Simulation summary

| formula | system | functional | remark | nuclear quadrupole coupling constant C_Q of ¹⁷O [MHz] | asymmetry parameter η of the electric field gradient tensor |
|---|---|---|---|---|---|
| low-density amorphous InGaZnO4 (5.24 g/cm³) | O atom (bonded to 3 In; to 4 In without the defect; 3.00 Å from the defect) at an O vacancy holding one H (charge -1; as H on metal; the missing O was bonded to 2 In and 1 Ga; nearest metals In at 1.6 Å, In at 2.0 Å, In at 2.9 Å, In at 3.5 Å and Ga at 3.5 Å) | DFT-r2SCAN | such values missed their lab check; a learned potential made the glass; metals trap two of the electrons, and in HSE06 such forms are almost never as stable as charge +1 | 5.57 | 0.23 |